Simulation summary

DD-PBE0 on HSE06 geometries run on c-Si, Rh_Si, charge 0, spin 1/2, about C3v symmetry, nucleus: Si with 1 Rh at 2.30 Å and 3 Si at 2.35 to 2.39 Å, 3.9 Å from the atom with the most spin, mean of 3 alike (remark: sensitive to the k-mesh) finished: net spin on the atom (in its Voronoi cell) = 0.041 electrons
r2SCAN+rVV10 run on slab model of the orthorhombic Pca21 HfO2 (011) surface (free-standing, 8 cation layers), polar axis c, 1×2 cell, with 1 × (OH⁻ added on the positive face and H⁺ added on the negative face) per 74 Å² cell (remark: not checked against measurements) finished: spacing between cation layers 7 and 8 (counted from the polarization's positive face) = 1.547 Å
r2SCAN molecular dynamics run on HCl-modified H:Si0.5Ge0.5(100)-(2×1) (3.3 added HCl/nm², originally one H per dimer atom), recoil ejection of SiCl3 from the surface, kick along the outward normal to the group SiCl3 as a whole, which has 1 Si-Ge bond to the surface and whose Si lies 1.19 Å below the highest atom, 1.22 nm² cell at 0 K, one trajectory after a recoil of 4.139 eV finished: largest displacement in the slab (as the SiCl3 comes clear) = 1.25 Å
DFT (PBEsol) run on Σ21 (4-21)[11-2] symmetric tilt grain boundary in diamond-cubic C (remark: from thin grains and few k-points, so it can be tenths of an eV off; the cell has a built-in field) finished: highest occupied level relative to the bulk valence band maximum = -0.21 eV, lowest empty level relative to the bulk conduction band minimum = -0.17 eV
ωB97X-D3(BJ) run on gaseous Ge(vinyl)2⁺, doublet, cation of: divinylgermanium finished: Hirshfeld charge on the Ge atom = 0.67 e, Hirshfeld charge on each vinyl ligand = 0.17 e, Hirshfeld spin population on the Ge atom = 0.71, Hirshfeld spin population on each vinyl ligand = 0.15
DD-RSH-CAM run on zinc-blende CdS in F-43m, Ta_Cd (remark: a further charge may be stable) finished: highest stable charge = 3 e, lowest stable charge = 0.00 e
r2SCAN ΔSCF on r2SCAN+rVV10 geometries run on clean (110)-oriented NiAl surface, C atom (bonded to 3 H and N; one of 6 alike) of intact adsorbed SiH(NMe2)3, coverage 1.08 per nm² (remark: not checked against measurements; at best metastable, as a reacted form is lower; the hole is probably overscreened in this small cell) finished: core-level C 1s binding-energy shift (relative to C bonded to 3 H and N in gaseous SiH(NMe2)3, after adding the adsorbate-free surface's work function) = -0.02 eV, final-state (screening) part of the C 1s shift (relative to C bonded to 3 H and N in gaseous SiH(NMe2)3, after adding the adsorbate-free surface's work function) = -2.06 eV
DFT (PBEsol) run on the (012) twin boundary in monoclinic ZrO2 (remark: not checked against measurements; a lower structure may exist; may depend on the cell's size) finished: work of separation = 1.78 J/m²
DFT (r2SCAN) run on amorphous In-Ga-Zn oxide (In:Ga:Zn = 4:2:3), O atom (bonded to 1 Ga and 2 Zn; 3.97 Å from the defect) at interstitial H (charge -1; as H on metal; nearest metals Zn at 1.8 Å, In at 1.9 Å, Zn at 3.0 Å, Zn at 3.1 Å and In at 3.2 Å) (remark: such values missed their lab check; a learned potential made the glass; usually not the lowest form at this charge; the sign means little, as η is near 1) finished: quadrupole coupling C_Q of ¹⁷O = 4.26 MHz, field-gradient asymmetry η = 1
RPBE + transition-state theory with r2SCAN vibrations run on AuAl in P2_1/m, 0.2 at.% excess Au, cell with β = 92° (remark: the same calculation in r2SCAN missed its lab check on diffusion in compounds; a lower path may exist) finished: Arrhenius activation energy at 300 °C of the net-transport (not tracer) diffusivity of Al (across (100)) = 0.93 eV, log10 of the net-transport (not tracer) diffusivity of Al in cm²/s at 100 °C (across (100)) = -15.2, log10 of the net-transport (not tracer) diffusivity of Al in cm²/s at 300 °C (across (100)) = -10.7, log10 of the net-transport (not tracer) diffusivity of Al in cm²/s at 400 °C (across (100)) = -9.5
DFT (r2SCAN) run on amorphous-phase In2O3, In atom (bonded to 6 O; 3.14 Å from the defect) at an O vacancy (charge +2; the missing O was bonded to 4 In; nearest metals In at 2.3 Å, In at 2.5 Å, In at 2.5 Å, In at 2.6 Å and In at 3.1 Å) (remark: such values missed their lab check, which had only other elements; a learned potential made the glass) finished: quadrupole coupling C_Q of ¹¹⁵In = -230 MHz, field-gradient asymmetry η = 0.70
ωB97X-D3(BJ) run on gaseous LaBr⁻, doublet, anion of: lanthanum monobromide finished: La-Br distance = 2.773 Å
HSE06 on r2SCAN geometries run on amorphous-phase InGaZnO4, Zn atom (bonded to 4 O; to 5 O without the defect; 2.92 Å from the defect) at interstitial H (charge +1; as a hydroxyl; nearest metals Zn at 2.4 Å, Zn at 2.5 Å, Zn at 2.6 Å, In at 2.7 Å and Zn at 2.9 Å) (remark: such values missed their lab check; a learned potential made the glass; includes a lasting rearrangement of the glass) finished: quadrupole coupling C_Q of ⁶⁷Zn = 22.4 MHz
HISS run on interstitial hydrogen near the interface between amorphous HfO2 and monolayer WSe2, 0.4 Å into the monolayer WSe2 from interface 1, bonded to 1 O at charge +1, bonded to 1 Hf at charge -1 (remark: one site in one model; shallow levels aren't counted; its depth differs with its charge) finished: stable charge with the Fermi level at the VBM of monolayer WSe2 = 1 e, stable charge with the Fermi level at the CBM of monolayer WSe2 = -1 e
r2SCAN+rVV10 run on SiMe2(NMe2)2 adsorbed on α-cristobalite SiO2(101) with 2.4 OSiMe3 and 2.4 OH per nm², coverage 0.61 per nm², intact (remark: one of several forms of this termination) finished: shortest hydrogen bond (O-H···N, from the surface's H to the acceptor) = 1.71 Å, largest change in Si-N bond length on adsorption = 0.044 Å, largest change in C-N bond length on adsorption = 0.027 Å
hybrid DFT (HSE06) run on β-Ga2O3 in C2/m, (V_O–V_O) defect complex, on the O site with 3 Ga neighbours at a mean 1.91 Å and the O site with 3 Ga neighbours at a mean 1.87 Å, net spin 1 μB at charge +3 and 0 μB at charge +2, in a metastable form at charge +3 (remark: one charge is never the lowest (negative U); the pair isn't bound at some charges; the host also self-traps holes; such energies were too low in their lab check) finished: vertical photoionization energy (hole release from charge +3) = 2.37 eV
ωB97X-D3(BJ) run on transition state of the gas-phase protolysis TiCpCl3 + HCOOH → Ti(HCOO)CpCl2 + HCl, singlet path finished: H-Cl distance (forming bond) = 1.39 Å, H-Cl Mayer bond order (forming bond) = 0.74
DFT (r2SCAN) run on interstitial O in amorphous In-Ga-Zn oxide (In:Ga:Zn = 1:1:2), charge 0, as a peroxide ion, with O bonded to Ga at 1.89 Å, Ga at 1.97 Å, and O bonded to Zn at 2.10 Å, In at 2.14 Å (remark: a learned potential made the glass) finished: O-O bond length = 1.483 Å, highest harmonic wavenumber of the defect's atoms, with the host held = 849 cm-1, mean Bader charge of that O = -0.72 e
r2SCAN-D4//ωB97X-D3(BJ) run on gas-phase ion-pair dissociation e⁻ + SiF2(NiPr2) → SiF(NiPr2)⁺ + F⁻ + e⁻ (remark: not checked against measurements) finished: thermochemical threshold energy at 0 K = 9.57 eV
DD-PBE0 on HSE06 geometries run on zircon-type HfSiO4, F_O, charge 0, spin 1/2, about Cs symmetry, nucleus: F with 2 Hf at 2.09 to 2.24 Å and 1 O at 2.39 Å, part of the defect, 2.56 Å from the atom with the most spin (remark: this charge is never the stable one) finished: isotropic ¹⁹F hyperfine coupling a = -1.24 MHz, axial ¹⁹F hyperfine coupling b (A∥ = a + 2b) = 1.58 MHz, net spin on the atom (in its Voronoi cell) = 0.000 electrons
r2SCAN-D4//ωB97X-D3(BJ) run on ReO⁺ + Cl + 2e⁻ channel in electron ionization of gaseous ReOCl (remark: not checked against measurements; a ground state's spin is unsure) finished: thermochemical threshold energy at 0 K = 13.31 eV
LAK on r2SCAN geometries run on a-GaZnO (Ga:Zn = 1:2), Zn atom (neighbours O at 1.88, 1.96 and 1.98 Å; nearest metal Zn at 2.74 Å; 2.07 Å from the defect) at an O vacancy (charge +1; the missing O was bonded to 1 Ga and 2 Zn; nearest metals Ga at 1.8 Å, Zn at 2.1 Å, Zn at 2.3 Å, Zn at 3.2 Å and Ga at 3.4 Å) (remark: not checked against measurements; a learned potential made the glass; it may ionize in a larger cell; the isotropic part lacks core polarization; this form is never the stable one in HSE06) finished: isotropic ⁶⁷Zn hyperfine coupling = 80.0 MHz, principal ⁶⁷Zn hyperfine value (smallest in size) = 74.0 MHz, principal ⁶⁷Zn hyperfine value (middle in size) = 76.0 MHz, principal ⁶⁷Zn hyperfine value (largest in size) = 90.0 MHz
DFT (LDA) run on Ce-doped o-HfO2 (Pca2₁) at 12.5% cation substitution with clustered dopants, stress-free, Hf28Ce4O64 cell, single domain, axis 1 the long one and 3 along the polarization as counted from fluorite (remark: not checked against measurements) finished: piezoelectric constant e33 = -1.60 C/m², piezoelectric constant e31 = -1.07 C/m², piezoelectric constant e32 = -1.29 C/m², piezoelectric constant e15 = -0.07 C/m², piezoelectric constant e24 = 0.71 C/m²
r2SCAN + harmonic transition-state theory run on O dangling bond (backed by one Si) near the interface of SiO2 on the polar faces of 4H-SiC, 3.3 Å into the amorphous SiO2 from interface 1, the Si face, (0001), of 4H-SiC against SiO2, total charge 0, reaction: O-H → bare O + H in a nearby bond (remark: one path at one site in one model; the bonds that change differ from those named; only H's modes are counted; no tunnelling; not checked against measurements) finished: kinetic isotope effect on the forward rate, hydrogen over deuterium (at 125 °C) = 4.4, kinetic isotope effect on the forward rate, hydrogen over deuterium (at 400 °C) = 2.6, kinetic isotope effect on the reverse rate, hydrogen over deuterium (at 125 °C) = 3.7, kinetic isotope effect on the reverse rate, hydrogen over deuterium (at 400 °C) = 2.3